{"formula": "clean m-HfO₂(001)", "case": "O atom (bonded to C; 3.7 Å above the adsorbate-free surface's top heavy atom) of intact adsorbed Mo(CO)6, surface coverage 0.95 nm⁻²", "xc": "HSE06 ΔSCF on r²SCAN+rVV10 geometries", "remark": "its lab check passed, but had no case like this; the surface is metastable, as it has a lower form; a bond of the surface opens", "EB(O 1s) (adsorbate-free surface E_vac = 0, calibrated to one experimental line) [eV]": 538.96, "ΔEB(O 1s) relative to the substrate line [eV]": 2.92}
{"formula": "clean m-ZrO₂(1̄11)", "case": "surface O atom (bonded to 2 Zr, and to Al of the adsorbate; level with the adsorbate-free surface's top heavy atom) beside intact adsorbed AlMe2Cl, surface coverage 0.75 nm⁻²", "xc": "HSE06 ΔSCF on r²SCAN+rVV10 geometries", "remark": "its lab check passed, but had no case like this", "EB(O 1s) (adsorbate-free surface E_vac = 0, calibrated to one experimental line) [eV]": 535.11, "ΔEB(O 1s) relative to the substrate line [eV]": -0.07}
{"formula": "TaN(001)/amorphous Al₂O₃/TaN(001) with an excess of 4.8 O atoms nm⁻²", "case": "O atom (bonded to 2 Al at 1.72 to 1.74 Å and 1 La at 2.36 Å; bonded to the added La; 2.8 Å into the amorphous Al2O3 from the electrode's outer plane) at La on Ta's site (0.8 Å outside the electrode's outer plane) in a stack", "xc": "r²SCAN ΔSCF", "remark": "atoms' shifts narrowly missed their lab check; one small model of the interface; the stack has a lower, rebuilt form; includes a wider rearrangement of the stack; atoms move off their sites; the oxide's binding energies are probably too high", "O 1s BE (vs. EF, calibrated to one measured line) [eV]": 531.30}
{"formula": "clean Co(0001) surface", "case": "O atom (bonded to 3 Co of the surface) of the adsorbed product of the step OH* → O* + H* (earlier: OH is adsorbed alone), surface coverage 1.19 nm⁻²", "xc": "PBEsol ΔSCF on r²SCAN+rVV10 geometries", "remark": "the product may have lower forms", "O 1s binding energy (referenced to the Fermi level, calibrated to one measured line) [eV]": 529.66}
{"formula": "bare β-Si3N4(0001)", "case": "O atom (in CO; bonded to C) of reacted Mo(CO)6 (split into C5MoO5 (on N and Si) and CO (on N and Si)), coverage 0.67 per nm²", "xc": "HSE06 ΔSCF on r²SCAN+rVV10 geometries", "remark": "its lab check passed, but had no case like this; the surface is metastable, as it has a lower form; other products may be lower; less sure, as electrons probably drifted into a level that the hole pulls down", "EB(O 1s) (adsorbate-free surface E_vac = 0, calibrated to one experimental line) [eV]": 536.71}
{"formula": "bare wurtzite ZnO(10-10)", "case": "surface O atom (bonded to 3 Zn, and to Al of the adsorbate; 0.1 Å above the adsorbate-free surface's top heavy atom; one of 2 alike) beside the adsorbed product of the step AlMe3 → AlMe2* + Me*, coverage 0.75 per nm²", "xc": "HSE06 ΔSCF on r²SCAN+rVV10 geometries", "remark": "its lab check passed, but had no case like this; the product may have lower forms", "EB(O 1s) (adsorbate-free surface E_vac = 0, calibrated to one experimental line) [eV]": 535.34, "ΔEB(O 1s) relative to the substrate line [eV]": -0.03}
{"formula": "surface-hydroxylated anatase TiO₂(001) (4.7 OH_t/nm²)", "case": "surface O atom (bonded to H and Ti, and to Hf of the adsorbate; 0.5 Å above the adsorbate-free surface's top heavy atom) beside intact adsorbed HfCl4, surface coverage 0.78 nm⁻²", "xc": "PBEsol ΔSCF on r²SCAN+rVV10 geometries", "remark": "its lab check passed, but had no case like this; the real surface's full reconstruction is left out", "EB(O 1s) (adsorbate-free surface E_vac = 0, calibrated to one experimental line) [eV]": 537.57, "ΔEB(O 1s) relative to the substrate line [eV]": 1.89}
{"formula": "hydroxyl-terminated α-Al₂O₃(0001) at a bridging OH coverage of 15.3 nm⁻²", "case": "surface O atom (bonded to H and 2 Al, and to Ga of the adsorbate; donating 2 H bonds to O; 0.2 Å above the adsorbate-free surface's top heavy atom; one of 2 alike) beside reacted Ga2Cl6 (split into 2 × Cl3Ga (on O)), surface coverage 0.73 nm⁻²", "xc": "r²SCAN ΔSCF on r²SCAN+rVV10 geometries", "remark": "its lab check passed, but had no case like this; other products may be lower", "EB(O 1s) (adsorbate-free surface E_vac = 0, calibrated to one experimental line) [eV]": 536.48, "ΔEB(O 1s) relative to the substrate line [eV]": 2.24, "O 1s initial-state shift vs. the substrate line [eV]": 2.07, "final-state component of the O 1s CLS (referenced to the substrate line) [eV]": 0.17}
{"formula": "clean (100)-oriented MgO surface", "case": "O atom (bonded to C; accepting an H bond from O) of intact adsorbed hexafluoroacetylacetone (enol), surface coverage 0.71 nm⁻²", "xc": "PBEsol ΔSCF on r²SCAN+rVV10 geometries", "remark": "its lab check passed, but had no case like this; at best metastable, as a reacted form is lower; a bond of the surface opens", "EB(O 1s) (adsorbate-free surface E_vac = 0, calibrated to one experimental line) [eV]": 535.76, "ΔEB(O 1s) relative to the substrate line [eV]": 1.72}
{"formula": "bare Cu2O(111)", "case": "surface O atom (bonded to 3 Cu, and to Al of the adsorbate; 0.4 Å below the adsorbate-free surface's top heavy atom) beside reacted AlMe2(OiPr) (split into C4H10AlO (on Cu and O) and CH3 (on O)), coverage 0.81 per nm²", "xc": "r²SCAN ΔSCF on r²SCAN+rVV10 geometries", "remark": "its lab check passed, but had no case like this; another termination may be more stable; the surface is metastable, as it has a lower form; includes a rearrangement of the slab; other products may be lower", "EB(O 1s) (adsorbate-free surface E_vac = 0, calibrated to one experimental line) [eV]": 535.85, "ΔEB(O 1s) relative to the substrate line [eV]": 0.12, "O 1s initial-state shift vs. the substrate line [eV]": -0.32, "final-state component of the O 1s CLS (referenced to the substrate line) [eV]": 0.44}
{"formula": "amorphous InGaZnO₄ bearing 6.9 OH groups per square nanometer", "case": "surface O atom (bonded to H and In, and to Al of the adsorbate; 0.7 Å above the adsorbate-free surface's top heavy atom) beside the adsorbed product of the step O-H* + O-AlCl2* → (O)2AlCl* + HCl (earlier: AlCl3 monomer binds at O-H and loses Cl as HCl), surface coverage 0.86 nm⁻²", "xc": "PBEsol ΔSCF on r²SCAN+rVV10 geometries", "remark": "its lab check passed, but had no case like this; one small patch, and a learned potential made the glass; the surface is metastable, as it has a lower form; the product may have lower forms", "EB(O 1s) (adsorbate-free surface E_vac = 0, calibrated to one experimental line) [eV]": 536.73, "ΔEB(O 1s) relative to the substrate line [eV]": 2.09}
{"formula": "α-cristobalite SiO2(101) with 4.9 single silanols per nm²", "case": "O atom (in C5H5FeO3; bonded to O and C; one of 2 alike) of the adsorbed product of the step O-Fe(C5H5)* + O3 → O-Fe(C5H5O3)* (earlier: FeCp2 binds at O-H and loses Cp as CpH), coverage 0.61 per nm²", "xc": "HSE06 ΔSCF on r²SCAN+rVV10 geometries", "remark": "its lab check passed, but had no case like this; the product may have lower forms; less sure, as electrons probably drifted into a level that the hole pulls down", "EB(O 1s) (adsorbate-free surface E_vac = 0, calibrated to one experimental line) [eV]": 539.22, "ΔEB(O 1s) relative to the substrate line [eV]": 1.27}
{"formula": "bare β-Ga2O3(010)", "case": "surface O atom (bonded to 2 Ga, and to Si of the adsorbate; level with the adsorbate-free surface's top heavy atom; one of 2 alike) beside reacted SiH2Cl2 (split into SiH2 (on O) and 2 × Cl (on Ga)), coverage 0.73 per nm²", "xc": "PBEsol ΔSCF on r²SCAN+rVV10 geometries", "remark": "its lab check passed, but had no case like this; the surface is metastable, as it has a lower form; other products may be lower", "EB(O 1s) (adsorbate-free surface E_vac = 0, calibrated to one experimental line) [eV]": 537.82, "ΔEB(O 1s) relative to the substrate line [eV]": 1.40}
{"formula": "pristine hexagonal La₂O₃(0001)", "case": "surface O atom (bonded to 4 La; 0.8 Å below the adsorbate-free surface's top heavy atom) beside reacted HF (split into F (on La) and H (on O)), surface coverage 0.83 nm⁻²", "xc": "HSE06 ΔSCF on r²SCAN+rVV10 geometries", "remark": "its lab check passed, but had no case like this; other products may be lower; a little less sure, as it converged slowly", "EB(O 1s) (adsorbate-free surface E_vac = 0, calibrated to one experimental line) [eV]": 533.07}
{"formula": "fully oxygen-covered TiN(111), with the O adatoms extending the N sublattice and a third of them carrying H", "case": "surface O atom (bonded to 3 Ti; 0.1 Å below the adsorbate-free surface's top heavy atom) beside reacted CF2 (turned into CHF2 (with H from the slab, on O)), surface coverage 1.08 nm⁻²", "xc": "PBEsol ΔSCF on r²SCAN+rVV10 geometries", "remark": "its lab check passed, but had no case like this; an idealized termination; other products may be lower", "O 1s binding energy (referenced to the Fermi level, calibrated to one measured line) [eV]": 530.23}
{"formula": "o-Hf₀.₅Zr₀.₅O₂ layer with TiN(111) contacts on both sides and a surplus of 5.6 O atoms per nm²", "case": "O atom (bonded to 1 Hf at 2.10 Å, 2 Zr at 2.10 to 2.19 Å and 1 Mg at 2.11 Å; bonded to the added Mg; 3.8 Å into the orthorhombic Hf0.5Zr0.5O2 from the electrode's outer plane that the polarization points towards) at Mg on Hf's site (3.0 Å into the orthorhombic Hf0.5Zr0.5O2 from the electrode's outer plane that the polarization points towards) in a stack", "xc": "r²SCAN ΔSCF", "remark": "atoms' shifts narrowly missed their lab check; one small model of the interface; the oxide has a head-to-head domain wall; the oxide's binding energies are probably too high", "O 1s BE (vs. EF, calibrated to one measured line) [eV]": 531.64}